Computed values

## Ag2Mg2CS (P4mm), on the lattice of Na2Mg2CS
HSE06@PBE results
calculated band gap: 1.17 eV

## HgZn2SeTe2 (P3m1)
PBE+D3 results
calculated band gap: 0.00 eV

## wurtzite AlN (P6₃mc, No. 186), uniaxial strain ∥ [0001]: +2.4%, transverse dimensions constant
HSE06@PBE results
calculated band gap: 5.41 eV
lab value: unstrained AlN (2H, P63mc): band gap = 6.2 eV (300 K)

## Fe4Co3Pt (P4/mmm), on the lattice of Fe4Co3Ni
GGA-PBEsol results
calculated band gap: 0.00 eV